{"compound": "MgScAu₂Si₂(112̄0) slab", "space_group": "P6̄m2", "system": "8.4 Å film", "method": "TM", "remark": "doubtful: it includes the strain energy of another functional's geometry", "γ_surf [J/m^2]": 1.57}
{"compound": "AuNi₃Sn₃(0 1 0) slab", "space_group": "Cm", "system": "4.0 Å film", "method": "r²SCAN", "γ_surf [J/m^2]": 1.14}
{"compound": "Au₂AgZn₄(0001) slab", "space_group": "R3̄m", "system": "6.9 Å film", "method": "GAM", "γ_surf [J/m^2]": 0.60}
{"compound": "MoRh₂Zn(1 1 0) slab", "space_group": "P4/mmm", "system": "5.9 Å film", "method": "TM", "remark": "doubtful: it includes the strain energy of another functional's geometry", "γ_surf [J/m^2]": 2.88}
{"compound": "VInF3", "space_group": "C2/m", "system": "(010) surface, 8.0 Å film", "method": "r²SCAN+D3(BJ)-ATM", "remark": "doubtful: it includes the strain energy of another functional's geometry", "γ_surf [J/m^2]": 0.51}
{"compound": "Pt₃Pd₂Ga(0 1 0) slab", "space_group": "C2/m", "system": "8.4 Å film", "method": "PBEsol", "γ_surf [J/m^2]": 1.98}
{"compound": "K₂MgSnTe₄(1 0 0) slab", "space_group": "I4̄2m", "system": "8.6 Å film", "method": "r²SCAN", "γ_surf [J/m^2]": 0.19}
{"compound": "NiAl₄(1 1 0) slab", "space_group": "I4/mmm", "system": "3.9 Å film", "method": "MACE-MPA-0 (machine-learned potential)", "γ_surf [J/m^2]": 1.17}
{"compound": "Hf₂MnIr(1 1 0) slab", "space_group": "P4/mmm", "system": "9.0 Å film", "method": "r²SCAN", "γ_surf [J/m^2]": 1.93}
{"compound": "Ti₂VGe₂(1 0 0) slab", "space_group": "P4/mbm", "system": "13.1 Å film", "method": "r²SCAN", "γ_surf [J/m^2]": 2.18}
{"compound": "Au₄In₂Sb(0001) slab", "space_group": "R3̄m", "system": "13.2 Å film", "method": "r²SCAN", "γ_surf [J/m^2]": 0.90}
{"compound": "PbSnSTe(0 1 0) slab", "space_group": "P2₁/m", "system": "4.3 Å film", "method": "LAK", "remark": "doubtful: it includes the strain energy of another functional's geometry", "γ_surf [J/m^2]": 0.09}